Calculated properties

[r²SCAN+rVV10] SrMg6Al2 (space group No. 123): magnetic moment = 0.00 μB per atom
[G0W0 from r²SCAN, before the exciton] MgZn2Se3 (space group Cc): computed band gap by G0W0, before the exciton = 3.32 eV